Calculated properties

decomposition of chemisorbed or physisorbed CH2C(CH)NCCHN to surface-bound CH2C(C)NCCHN and H on Co/Si-terminated CoSi2(110); harmonic transition-state theory on rev-vdW-DF2 (remark: this method missed its lab check on barriers); log10 k_fwd (s⁻¹) at 200 °C: -0.7; log10 k_fwd (s⁻¹) at 300 °C: 1.9; log10 k_fwd (s⁻¹) at 400 °C: 3.7; log10 of the reverse rate constant in s⁻¹ at 300 °C, per site at unit coverages: 8.6
the reaction SiH2Cl2* → SiHCl2* + H* on Si-terminated C54-TiSi2(111) precovered with 1.7 C6H6 per nm², 1.82 nm² cell; harmonic transition-state theory on r2SCAN+rVV10//rev-vdW-DF2 (remark: the same calculation in rev-vdW-DF2 missed its lab check on clean surfaces' barriers; it may split as it lands); log10 k_fwd (s⁻¹) at 200 °C: 11.9; log10 k_fwd (s⁻¹) at 300 °C: 12.1; log10 k_fwd (s⁻¹) at 400 °C: 12.2
elementary step CH3C(CH2)CH3* → CH3C(CH2)CH2* + H* on the Al/Cu-terminated θ-CuAl2(101) surface; harmonic transition-state theory on optB88-vdW//rev-vdW-DF2 (remark: the same calculation in rev-vdW-DF2 missed its lab check on barriers); log10 k_fwd (s⁻¹) at 200 °C: 6.8; log10 k_fwd (s⁻¹) at 300 °C: 7.7; log10 k_fwd (s⁻¹) at 400 °C: 8.3; reactive sticking coefficient at 300 °C (log10): -3.8
the reaction Ni(dmap)2* → Ni(CH3N(CH3)CH2C(CH3)O)(dmap)* + H* on Al/Ni-terminated NiAl(110) precovered with 1.2 dmap per nm², 1.64 nm² cell, dmap: 1-dimethylamino-2-propoxide; harmonic transition-state theory on RPBE//rev-vdW-DF2 (remark: the layer has a lower arrangement that the search missed; the search may have missed a lower arrangement of the layer; may be too fast, as any rise to the separated fragments isn't counted; the reactant is unbound in this method, so this means little); log10 k_fwd (s⁻¹) at 200 °C: -0.5; log10 k_fwd (s⁻¹) at 300 °C: 2.0; log10 k_fwd (s⁻¹) at 400 °C: 3.7
reaction Rh(C2H4)2(acac)* → Rh(C2H4)2* + acac* on Rh(111) precovered with 6.4 CH3 per nm², 1.57 nm² cell, acac: acetylacetonate; harmonic transition-state theory on r2SCAN+rVV10//rev-vdW-DF2 (remark: the same calculation in rev-vdW-DF2 missed its lab check on clean surfaces' barriers; the barrier may be too high, as the path starts above the reactants' lowest state; the saddle is mainly another motion than the bond's breaking; the slab's lower magnetic state isn't used; may be too fast, as any rise to the separated fragments isn't counted); log10 k_fwd (s⁻¹) at 200 °C: -4.2; log10 k_fwd (s⁻¹) at 300 °C: -1.7; log10 k_fwd (s⁻¹) at 400 °C: 0.0; log10(sr) at 300 °C, with sr the reactive sticking coefficient without blocking by the layer: -11.2
step 1,3-cyclohexadiene* → cyclo[CH2CHCHCHCHCH]* + H* on Ru(0001) bearing a precoverage of 2.9 CH2CHCH2 per nm², 1.02 nm² cell, chd: 1,3-cyclohexadiene; harmonic transition-state theory on RPBE//rev-vdW-DF2 (remark: may be too fast, as any rise to the separated fragments isn't counted; the reactant is unbound in this method, so this means little); log10 k_fwd (s⁻¹) at 200 °C: 10.8; log10 k_fwd (s⁻¹) at 300 °C: 11.2; log10 k_fwd (s⁻¹) at 400 °C: 11.5
the reaction [CH3][N]1[SiH2]2[N]([CH3])[C]12[CH3]* → cyclo[C(CH3)(NCH3)N(CH3)SiH2]* on Ni/Si-terminated NiSi(010) (axes b < a < c); harmonic transition-state theory on r2SCAN+rVV10//rev-vdW-DF2 (remark: the same calculation in rev-vdW-DF2 missed its lab check on barriers; a bond is so stretched that an adsorbate may be little more than its pieces; further bonds break past the saddle); log10 k_fwd (s⁻¹) at 200 °C: 6.6; log10 k_fwd (s⁻¹) at 300 °C: 7.9; log10 k_fwd (s⁻¹) at 400 °C: 8.8
*MoO2Br2 → *MoOBr2 + *O on NH*-precovered Mo(110), 10.7 NH* nm⁻², 1.12 nm² surface supercell; harmonic transition-state theory on RPBE//rev-vdW-DF2 (remark: the layer rearranges into a higher form than its reference, and a lower one may exist; the barrier may be far too high, as the path may not begin at the reactant's lowest pose; may be too fast, as any rise to the separated fragments isn't counted); log10 k_fwd (s⁻¹) at 200 °C: -1.2; log10 k_fwd (s⁻¹) at 300 °C: 1.2; log10 k_fwd (s⁻¹) at 400 °C: 2.9
elementary step SiF3I* + * → SiF2I* + F* on Mo5Si3(110) with Si termination; harmonic transition-state theory on optB88-vdW//rev-vdW-DF2 (remark: the same calculation in rev-vdW-DF2 missed its lab check on barriers; the saddle is mainly another motion than the bond's breaking); log10 k_fwd (s⁻¹) at 200 °C: 2.6; log10 k_fwd (s⁻¹) at 300 °C: 4.2; log10 k_fwd (s⁻¹) at 400 °C: 5.4; log10 of the reverse rate constant in s⁻¹ at 300 °C, per site at unit coverages: -0.8; reactive sticking coefficient at 300 °C (log10): -8.7
reaction Al(C2H5)3* → Al(C2H5)2* + C2H5* on Al-terminated γ-TiAl(110) precovered with 3.7 N(CH3)2 per nm², 1.37 nm² surface supercell; harmonic transition-state theory on optB88-vdW//rev-vdW-DF2 (remark: the same calculation in rev-vdW-DF2 missed its lab check on clean surfaces' barriers; it may split as it lands; the barrier may be far too high, as the path may not begin at the reactant's lowest pose; the layer rearranges into a higher form than its reference, and a lower one may exist; getting through the layer probably has a higher barrier; may be too fast, as any rise to the separated fragments isn't counted); log10 k_fwd (s⁻¹) at 200 °C: 2.4; log10 k_fwd (s⁻¹) at 300 °C: 3.9; log10 k_fwd (s⁻¹) at 400 °C: 4.9
reaction W((CH3)3CN)2(N(CH3)2)2* → W((CH3)3CN)(N(CH3)2)2* + (CH3)3CN* on Si-terminated tetragonal WSi2(112); harmonic transition-state theory on rev-vdW-DF2 (remark: this method missed its lab check on barriers); log10 k_fwd (s⁻¹) at 200 °C: -8.8; log10 k_fwd (s⁻¹) at 300 °C: -5.1; log10 k_fwd (s⁻¹) at 400 °C: -2.4; log10 of the reverse rate constant in s⁻¹ at 300 °C, per site at unit coverages: -15.7; reactive sticking coefficient at 300 °C (log10): -1.9
reaction CoCp(CO)2* → Co(cyclo[CCHCHCHCH])(CO)2* + H* on Co/Si-terminated CoSi(100) precovered with 6.4 Cl per nm², 1.56 nm² surface supercell; harmonic transition-state theory on r2SCAN+rVV10//rev-vdW-DF2 (remark: the same calculation in rev-vdW-DF2 missed its lab check on clean surfaces' barriers; the surface itself rearranges; the energy of spin polarization is rev-vdW-DF2's; the layer rearranges into a higher form than its reference, and a lower one may exist; the slab's lower magnetic state isn't used; may be too fast, as any rise to the separated fragments isn't counted); log10 k_fwd (s⁻¹) at 200 °C: 6.0; log10 k_fwd (s⁻¹) at 300 °C: 7.2; log10 k_fwd (s⁻¹) at 400 °C: 8.0
CH3CH(CH3)NC(CH2)NC(CH2)CH3* → CH3C(CH2)NC(CH2)NC(CH3)CH3* + H* on Al/Cu-terminated η2-CuAl(001) (axes b < c < a); harmonic transition-state theory on RPBE//rev-vdW-DF2; log10 k_fwd (s⁻¹) at 200 °C: -0.3; log10 k_fwd (s⁻¹) at 300 °C: 2.0; log10 k_fwd (s⁻¹) at 400 °C: 3.7; log10 of the reverse rate constant in s⁻¹ at 300 °C, per site at unit coverages: 8.1
the reaction CCHCH2O* + O* → CCHCHO* + OH* on Pt(111); harmonic transition-state theory on rev-vdW-DF2 (remark: this method missed its lab check on barriers); base-10 logarithm of the per-site forward rate constant in s⁻¹ at 200 °C and unit coverages: 2.1; base-10 logarithm of the per-site forward rate constant in s⁻¹ at 300 °C and unit coverages: 4.0; base-10 logarithm of the per-site forward rate constant in s⁻¹ at 400 °C and unit coverages: 5.4; log10 of the reverse rate constant in s⁻¹ at 300 °C, per site at unit coverages: -1.6
CoCl2(ad) → CoCl(ad) + Cl(ad) on Al/Co-terminated CoAl(110) precovered with C2H5 at 5.5 × 10¹⁴ cm⁻², 0.91 nm² surface supercell; harmonic transition-state theory on optB88-vdW//rev-vdW-DF2 (remark: the same calculation in rev-vdW-DF2 missed its lab check on clean surfaces' barriers; the layer rearranges into a higher form than its reference, and a lower one may exist; the saddle has no imaginary mode on a rigid slab; the search may have missed a lower arrangement of the layer); log10 k_fwd (s⁻¹) at 200 °C: 12.2; log10 k_fwd (s⁻¹) at 300 °C: 12.2; log10 k_fwd (s⁻¹) at 400 °C: 12.3
the reaction (CH3)2NNH2* → CH3N(CH2)NH2* + H* on Ir(111) precovered with 2.5 Me-amd per nm², 1.61 nm² cell, Me-amd: N,N'-dimethylacetamidinate; harmonic transition-state theory on optB88-vdW//rev-vdW-DF2 (remark: the same calculation in rev-vdW-DF2 missed its lab check on clean surfaces' barriers; may be too fast, as any rise to the separated fragments isn't counted); log10 k_fwd (s⁻¹) at 200 °C: 4.5; log10 k_fwd (s⁻¹) at 300 °C: 6.0; log10 k_fwd (s⁻¹) at 400 °C: 7.0
reaction MeCpH* → (MeCp)* + H* on Si-terminated HfSi(210) (axes b < c < a), MeCpH: 1-methylcyclopentadiene; harmonic transition-state theory on RPBE//rev-vdW-DF2 (remark: the saddle is mainly another motion than the bond's breaking; the reactant is unbound in this method, so this means little); log10 k_fwd (s⁻¹) at 200 °C: 8.9; log10 k_fwd (s⁻¹) at 300 °C: 9.7; log10 k_fwd (s⁻¹) at 400 °C: 10.2
elementary step Hf(NH3)Br2* → HfBr2* + NH3* on HfN(100) with mixed Hf/N termination; harmonic transition-state theory on RPBE//rev-vdW-DF2; log10 k_fwd (s⁻¹) at 200 °C: 4.6; log10 k_fwd (s⁻¹) at 300 °C: 6.0; log10 k_fwd (s⁻¹) at 400 °C: 7.1; log10 of the reverse rate constant in s⁻¹ at 300 °C, per site at unit coverages: 6.4
the reaction CCHCHCHCCC* → CCHCHCHC* + C2* on Al/Ru-terminated RuAl(110); harmonic transition-state theory on r2SCAN+rVV10//rev-vdW-DF2 (remark: the same calculation in rev-vdW-DF2 missed its lab check on barriers; the slab's lower magnetic state isn't used); log10 k_fwd (s⁻¹) at 200 °C: 6.3; log10 k_fwd (s⁻¹) at 300 °C: 7.5; log10 k_fwd (s⁻¹) at 400 °C: 8.3; log10 of the reverse rate constant in s⁻¹ at 300 °C, per site at unit coverages: 4.1
SiCl4* scission to SiCl3* + Cl* on Si-terminated RhSi (011) (MnP structure type, axis convention b < a < c) precovered by 10.1 F nm⁻², 1.58 nm² surface supercell; harmonic transition-state theory on RPBE//rev-vdW-DF2 (remark: the surface itself rearranges; the layer rearranges into a lower form than its reference; the layer has a lower arrangement that the search missed; the saddle has no imaginary mode on a rigid slab; counts from the reactant's rearranged layer; the top may be too high, as its layer is in a higher form than the reactant's; may include a further rebuilding of the surface; the saddle is mainly another motion than the bond's breaking; may be too fast, as any rise to the separated fragments isn't counted; the reactant is unbound in this method, so this means little); log10 k_fwd (s⁻¹) at 200 °C: -15.0; log10 k_fwd (s⁻¹) at 300 °C: -10.3; log10 k_fwd (s⁻¹) at 400 °C: -6.9
reaction Si(CH3)2(N(C(CH3)(NCH3))(CH3))* → Si(CH3)(N(C(CH3)(NCH3))(CH3))* + CH3* on Co(0001); harmonic transition-state theory on rev-vdW-DF2 (remark: this method missed its lab check on barriers); log10 k_fwd (s⁻¹) at 200 °C: 5.9; log10 k_fwd (s⁻¹) at 300 °C: 7.1; log10 k_fwd (s⁻¹) at 400 °C: 7.9; log10 of the reverse rate constant in s⁻¹ at 300 °C, per site at unit coverages: 6.0
reaction Al(N(CH3)2)3* → Al(N(CH3)2)2* + N(CH3)2* on Al/Sc-terminated Al3Sc(111) precovered with 2.0 (MeCp) per nm², 2.03 nm² surface supercell; harmonic transition-state theory on optB88-vdW//rev-vdW-DF2 (remark: the same calculation in rev-vdW-DF2 missed its lab check on clean surfaces' barriers; the surface itself rearranges; may be too fast, as any rise to the separated fragments isn't counted); log10 k_fwd (s⁻¹) at 200 °C: 7.3; log10 k_fwd (s⁻¹) at 300 °C: 8.2; log10 k_fwd (s⁻¹) at 400 °C: 8.9; log10(sr) at 300 °C, with sr the reactive sticking coefficient without blocking by the layer: 0.0
elementary step SiI3OCH(CH3)2* → CH3CH(CH3)O* + SiI3* on Ti5Si3(0001) with mixed Si/Ti termination; harmonic transition-state theory on optB88-vdW//rev-vdW-DF2 (remark: the same calculation in rev-vdW-DF2 missed its lab check on barriers; the program warned about an electronic state; an adsorbate has partly split; it probably has a faster way to split; further bonds break past the saddle); log10 k_fwd (s⁻¹) at 200 °C: 7.6; log10 k_fwd (s⁻¹) at 300 °C: 8.5; log10 k_fwd (s⁻¹) at 400 °C: 9.2
reaction Mo((CH3)3CN)2(N(CH3)2)2* → Mo((CH3)3CN)(N(CH3)2)2* + (CH3)3CN* on Si-terminated tetragonal MoSi2(112) precovered with 4.8 Cl per nm², 1.65 nm² surface supercell; harmonic transition-state theory on RPBE//rev-vdW-DF2 (remark: the surface itself rearranges; the layer rearranges into a higher form than its reference, and a lower one may exist; only an estimate, as no saddle converged; may be too fast, as any rise to the separated fragments isn't counted; the reactant is unbound in this method, so this means little); log10 k_fwd (s⁻¹) at 200 °C: -24.5; log10 k_fwd (s⁻¹) at 300 °C: -18.2; log10 k_fwd (s⁻¹) at 400 °C: -13.8
Si3H8(ads) → SiH3SiH2SiH2(ads) + H(ads) on NiSi2(111) (Si termination, Ni precoverage 15.6 nm⁻²), 1.15 nm² surface supercell; harmonic transition-state theory on r2SCAN+rVV10//rev-vdW-DF2 (remark: the same calculation in rev-vdW-DF2 missed its lab check on clean surfaces' barriers; an adsorbate has partly split; it may split as it lands); log10 k_fwd (s⁻¹) at 200 °C: 10.8; log10 k_fwd (s⁻¹) at 300 °C: 11.3; log10 k_fwd (s⁻¹) at 400 °C: 11.6